Simulation summary

substitutional B on the Ge site with added H near the GeO$_2$/Ge(001) interface, 3.6 Å from interface 1 on the Ge side / HISS (remark: one site in one model; the same calculation in HSE06 missed its lab check) / thermodynamic transition level ε(0/-1) relative to the Ge valence band maximum 0.67 eV
wurtzite-structure ZnO(10$\bar{1}$0) fluorinated with 11.9 F/nm², etch step *ZnF + HF(g) → *ZnF-F + H (on 1 O), where F is shared with Zn and Zn (HF splitting its H-F bond), initial Zn coordination: O at 1.88, O at 1.93, O at 1.99, F at 2.05 Å, lateral cell area 1.34 nm² / r²SCAN+rVV10 (remark: the surface is metastable, as it has a lower form) / position of the slab's highest filled level prior to reaction, with the vacuum level set to zero -7.96 eV / E$_{LUMO}$ (slab, before reaction, vs. vacuum) -6.21 eV / outward supercell dipole with surface-bound products minus that of the starting surface 0.31 e Å
Al3Zr (I4/mmm), randomly placed interstitial F atoms, D023 structure, 5.8 per 100 lattice sites / LDA on PBEsol geometries / g(E$_F$), electronic density of states per atom at the Fermi level 0.29 states/(eV atom)
indium nitride (InN) (P6$_3$mc), B4 structure, tensile axis ∥ [10$\bar{1}$0], uniaxial stress state / r2SCAN / ρv² of the slowest elastic wave at 16.2% elongation 13.3 GPa